First-principles data

SiOCH, modeled as methylated amorphous SiO2 with 2.8 Si-CH3 and 1.4 OH per nm², bis(acetylacetonato)dicarbonylruthenium adsorbed, 1.45 nm² supercell by HSE06-D3(BJ)//r2SCAN+rVV10 (remark: not checked against measurements; one patch of a glass that a learned potential made; the slab may have a lower form) -> non-dissociative adsorption energy (negative if bound) -1.18 eV
Si on the Ti sublattice at the (113) twin in C54 TiSi2, 1.4 at./nm² of solute, a < b < c by RPBE (remark: not checked against measurements) -> E_seg at the most stable site vs. the same site type in bulk TiSi2 (negative if bound) -2.10 eV
gaseous Mo(CO)2, name: dicarbonylmolybdenum by CCSD(T)//ωB97X-D3(BJ) (remark: not checked against measurements; a ground state's spin is unsure) -> EA_v 1.29 eV, adiabatic electron affinity (AEA) 1.46 eV
C substituting for one Ir atom in the outermost plane of stepped Ir(211), C moves off-site on relaxation by rev-vdW-DF2 -> perpendicular height of carbon measured from the outermost atoms of the clean surface -0.43 Å, C displacement from the ideal lattice site 1.89 Å, closest carbon–iridium contact distance 1.96 Å, net Bader charge of C -0.46 e, maximum host-atom displacement 0.09 Å
α-Al2O3(0001) (hydroxylated, bridging OH: 15.3 nm⁻²), band of the antisymmetric Si-H stretch of SiH3 bonded to O (2 modes per cell) at the reacting site after the step O-H* + SiH3(NSi2H6) → O-SiH3* + disilazane, cell area 1.4 nm² by r2SCAN+rVV10 (remark: such values missed their lab check in r2SCAN+rVV10; the product may have lower forms) -> lowest harmonic normal-mode frequency within the band 2165 cm⁻¹, ω_harm (highest mode of the band) 2186 cm⁻¹
antipolar orthorhombic (Pbca) Hf0.5Zr0.5O2 with Ti on 6.25% of the cation sites, clamped to the polar phase's (001) plane at +1% biaxial strain, in its own lowest orientation, one quasi-random Hf15Zr15Ti2O64 cell by HSE06 on r2SCAN+rVV10 geometries (remark: not checked against measurements) -> film energy relative to the polar orthorhombic phase (Pca2_1) film -1.4 meV per formula unit
In-Ga-Zn oxide (amorphous, 1:1:2 metal atomic ratio), In atom (neighbours O at 2.08, 2.12, 2.12 and 2.18 Å; nearest metal Zn at 2.81 Å; 1.96 Å from the defect) with the most spin in its sphere at an O vacancy (charge +1; the missing O was bonded to 3 In and 1 Zn; nearest metals In at 2.0 Å, Zn at 2.0 Å, In at 2.4 Å, In at 2.8 Å and Zn at 3.7 Å) by HSE06 on r2SCAN geometries (remark: not checked against measurements; a learned potential made the glass; this method's Ga and In couplings were 30 to 70% too small in two measured radicals; the isotropic part lacks core polarization; this form is never the stable one in HSE06) -> isotropic ¹¹⁵In HFCC 2507 MHz, principal hyperfine parameter Aii of ¹¹⁵In (smallest in magnitude) 2439 MHz, ¹¹⁵In hyperfine interaction along the principal axis of second-strongest coupling 2445 MHz, principal hyperfine parameter Aii of ¹¹⁵In (largest in magnitude) 2636 MHz
8-formula-unit CaTiO3 perovskite supercell with 1 Sn substituted for Ti, stress-free, space group P1, pseudocubic axes a ≤ b ≤ c, single domain at 0 K and fixed strain by GGA-PBEsol (remark: the same calculation in r2SCAN+rVV10 missed its lab check; functionals disagree on how polar it is; the cell is polar, so this may be a frozen ferroelectric's response; r2SCAN+rVV10 overestimates undoped CaTiO3's permittivity) -> lowest principal value of the static dielectric constant κ 133, second-largest eigenvalue of the total (electronic + ionic) dielectric tensor 142, largest eigenvalue of the static dielectric tensor 204
TiSi (space group Pnma), randomly placed interstitial O atoms, 3.1 per 100 lattice sites by r2SCAN on PBEsol geometries -> approx. Ti share of PDOS(EF) 94 %, approx. Si share of PDOS(EF) 5 %, approx. O share of PDOS(EF) 1 %
V_O containing one H in amorphous In_1Ga_1Zn_4O_x, 18 electron-trapping sites sampled, Fermi level at the CBM by HSE06 (relaxed in HSE06) (remark: a learned potential made the glass; not checked against measurements) -> fraction of sites for which q = +1 is the stable charge state 100 %
Na + K system (two neutral atoms in free space), lowest state found, referenced to the free atoms by scalar-relativistic PBE0 (remark: not checked against measurements) -> interatomic potential at 2.6 Å -0.019 eV, interatomic potential at 2.8 Å -0.278 eV
polar orthorhombic (Pca21) Hf0.5Zr0.5O2 with Sc on 6.25% of the cation sites and compensating vacancies on 1.56% of the O sites, clamped to the polar phase's (001) plane at +3% biaxial strain, in its own lowest orientation, one quasi-random Hf15Zr15Sc2O63 cell by r²SCAN (remark: not checked against measurements) -> shortest pseudocubic lattice parameter 4.969 Å, intermediate pseudocubic lattice constant 5.202 Å, longest pseudocubic lattice parameter 5.415 Å
F at the Cu(111)/TaN(0001) coincidence interface with Ta-terminated WC-type TaN, Γ = 1/0.66 atoms/nm², 4:3 interface supercell, twisted by 30°, TaN lattice strained -0.6% and -0.6% by r²SCAN (remark: not checked against measurements; an idealized interface, with no sites tried inside the TaN; the two sides sheared, so it depends on the coverage) -> lowest segregation energy, referenced to a substitutional site in bulk Cu (negative values favour segregation) -0.78 eV
Sr-doped m-ZrO2 (P21/c), 6.25 cat% Sr, with 3.12% compensating O vacancies, in-plane lattice fixed to the polar phase's (001) plane at +2% biaxial strain, most stable orientation of this phase, one Zr30Sr2O62 special quasirandom structure by r2SCAN+rVV10 (remark: the monoclinic phase is strongly distorted) -> crystal density 5.676 g/cm³, effective polar optical phonon frequency 326 cm⁻¹
gas-phase dissociative ionization e⁻ + InMe2Ph → InMe2 + Ph⁺ + 2 e⁻ by B2GP-PLYP-D3(BJ)//ωB97X-D3(BJ) (remark: not checked against measurements) -> thermodynamic threshold energy at 0 K 11.42 eV
a free-standing (111) film of 4 cation layers cut from rhombohedral (R3) HfO2, indexed on a 5.1 × 5.1 × 5.1 Å cell, bare, faces named by its polarization as cut by r2SCAN on r2SCAN+rVV10 geometries (remark: not checked against measurements) -> ΔE_bulk of the parent phase relative to the m-phase (P21/c) 203.7 meV per cation